Compound & Case & Method & Remark & ⁶⁷Zn quadrupolar coupling constant C_Q [MHz] \\
\hline
amorphous InGaZnO$_4$ cooled from the melt at 270 K/ps & Zn atom (bonded to 4 O; 2.81 Å from the defect) at an O vacancy holding one H (charge -1; as H on metal; the missing O was bonded to 2 In and 2 Zn; nearest metals Zn at 1.9 Å, In at 2.0 Å, In at 2.5 Å, Zn at 2.8 Å and In at 3.5 Å) & HSE06 on r²SCAN geometries & such values missed their lab check; a learned potential made the glass; metals trap two of the electrons, and in HSE06 such forms are almost never as stable as charge +1; includes a lasting rearrangement of the glass & -10.1 \\